Calculated properties

According to r2SCAN+rVV10, EtNH2 adsorbed on bare cubic TaN(100), distorted (associative (non-dissociative) adsorption at 0.65 nm⁻²) (remark: the thin slab distorts; the surface is metastable, as it has a lower form) has a shortest bond from adsorbate N to surface Ta of 2.28 Å and a largest change in C-N bond length on adsorption of 0.016 Å.